First-principles data

DFT-HSE06 predicts that the (100) surface of La2Ni2Ga in C2/c (13.6 Å film) has a work function of 2.3 eV.